First-principles data

[transition-state theory on optB88-vdW//r2SCAN+rVV10] a-SiO2 (4.1 OH/nm²), reaction AcOH → OAc* + H* (by O-H scission, opening one of the surface's Si-O bonds; AcOH = acetic acid), A = 1.45 nm², P = 10 Pa (remark: r2SCAN+rVV10 missed its lab check on sticking probabilities; a lower path may exist; one patch of a glass that a learned potential made; the slab has a lower form; with estimated vibrations): log10 of the forward rate constant from the adsorbed state (s⁻¹) at 250 °C = -1.8
[transition-state theory on optB88-vdW//r2SCAN+rVV10] non-crystalline Si3N4 with 4.3 surface NH2 and 4.3 surface NH per square nanometer, reaction Mo(CO)6 → MoC6O6(NH2)* (in which the surface's Si-N bond parts, with what it took from the surface in brackets) at a full inhibitor layer of benzenethiol (bound by PhSH + NH2* → C6H5S* + NH3; 3.4 per nm²), A = 1.16 nm², P = 10 Pa (remark: not checked against measurements; its edge-sharing tetrahedra may be unusually reactive; one patch of a glass that a learned potential made; the slab has a lower form; with estimated vibrations): log10 of the forward rate constant from the adsorbed state (s⁻¹) at 250 °C = -16.4
[transition-state theory on rev-vdW-DF2//r2SCAN+rVV10] bare Cu(111) surface, reaction Hf(NMe2)4 → C8H23HfN4* + H* (by C-H scission; Hf(NMe2)4 = tetrakis(dimethylamido)hafnium) at a full inhibitor layer of 2,2,6,6-tetramethyl-3,5-heptanedione (enol) (bound by Hthd → C11H19O2* + ½ H2; 1.3 per nm²), A = 1.48 nm², P = 10 Pa (remark: not checked against measurements; the inhibitors move aside, over an unknown barrier; with estimated vibrations): log10 of the forward rate constant from the adsorbed state (s⁻¹) at 250 °C = -0.5
[transition-state theory on HSE06-D3(BJ)//r2SCAN+rVV10] a-Al2O3 (7.2 OH/nm²), reaction [C5H7O2]* + Ru(EtCp)2 → EtCp* + [C5H7O2]Ru(EtCp)* (Ru(EtCp)2 = bis(ethylcyclopentadienyl)ruthenium) at a full inhibitor layer of acetylacetone (enol) (bound by Hacac + OH* → C5H7O2* + H2O; 3.6 per nm²), less one molecule per cell,, A = 1.11 nm², P = 10 Pa (remark: not checked against measurements; from a constrained structure, not a true saddle; one patch of a glass that a learned potential made; the slab has a lower form; with estimated vibrations): log10 of the forward rate constant from the adsorbed state (s⁻¹) at 250 °C = -50.1
[transition-state theory on optB88-vdW//r2SCAN+rVV10] bare Mo(110), reaction [C2H5O]* + Mo(PhEt)2 → [C2H5O]Mo(PhEt)* + PhEt (Mo(PhEt)2 = bis(ethylbenzene)molybdenum) at a full inhibitor layer of ethanol (bound by EtOH → C2H5O* + ½ H2; 5.9 per nm²), 1.54 nm² cell, gas at 10 Pa (remark: not checked against measurements; from a constrained structure, not a true saddle; with estimated vibrations): log10 of the forward rate constant from the adsorbed state (s⁻¹) at 250 °C = -24.3
[transition-state theory on HSE06-D3(BJ)//r2SCAN+rVV10] amorphous WO3 with 4.1 OH per nm² (a model of tungsten's native oxide), reaction MoCl5 → MoCl4* + Cl* at a full inhibitor layer of butylphosphonic acid (bound by BuPO3H2 + OH* → PC4H10O3* + H2O; 1.4 per nm²), less one molecule per cell,, 1.46 nm² cell, gas at 10 Pa (remark: not checked against measurements; an unconfirmed saddle; one patch of a glass that a learned potential made; with estimated vibrations): log10 of the forward rate constant from the adsorbed state (s⁻¹) at 400 °C = 10.2
[transition-state theory on rev-vdW-DF2//r2SCAN+rVV10] a-HfO2 (6.7 OH/nm²), reaction PH3 → PH2* + H*, A = 1.19 nm², P = 10 Pa (remark: this method missed its lab check on sticking probabilities; a lower path may exist; one patch of a glass that a learned potential made; other bonds change too; with estimated vibrations): log10 of the forward rate constant from the adsorbed state (s⁻¹) at 250 °C = -6.3
[transition-state theory on rev-vdW-DF2//r2SCAN+rVV10] bare Ru(0001), reaction [C4H9S]* + SiH3(NiPr2) → NiPr2* + [C4H9S]SiH3 (SiH3(NiPr2) = (diisopropylamino)silane) at a full inhibitor layer of butanethiol (bound by BuSH → C4H9S* + ½ H2; 5.7 per nm²), less one molecule per cell,, 1.57 nm² cell, gas at 10 Pa (remark: not checked against measurements; from a constrained structure, not a true saddle; with estimated vibrations): log10 of the forward rate constant from the adsorbed state (s⁻¹) at 250 °C = -23.5
[transition-state theory on optB88-vdW//r2SCAN+rVV10] bare W(110) surface, reaction Et2S → C2H5S* + C2H5* (Et2S = diethyl sulfide), A = 1.13 nm², P = 10 Pa (remark: r2SCAN+rVV10 missed its lab check on sticking probabilities; with estimated vibrations): log10 of the forward rate constant from the adsorbed state (s⁻¹) at 250 °C = 5.2
[transition-state theory on rev-vdW-DF2//r2SCAN+rVV10] TiN(100) (clean surface), reaction toluidine → C7H8N* + H* (by N-H scission, with the H going to the surface's N; toluidine = p-toluidine), A = 1.16 nm², P = 10 Pa (remark: this method missed its lab check on sticking probabilities; with estimated vibrations): log10 of the forward rate constant from the adsorbed state (s⁻¹) at 250 °C = 5.8